BaPb₃Te₄ (barium lead telluride) (R3̄m), temperature: 600, bands: hse06, carriers: holes, doping: 19
functional: r2SCAN's bands fitted to HSE06's (with spin-orbit coupling)
band gap of the bands used, in HSE06 with spin-orbit coupling: 0.67 eV

Ba2HgSe3 (Pnma)
functional: r2SCAN+rVV10
net moment: 0.00 μB per atom

Sr₂Co(SO₃)₃ (P1̄)
functional: r2SCAN+U
largest atomic moment: 2.59 μB
magnetisation: 0.00 T
lead of parallel spins over the best other order: -1 meV per magnetic atom

RbNa2CrO4 (P21/m)
functional: r2SCAN+U
density: 3.27 g/cm³
energy above competing phases: 30 meV/atom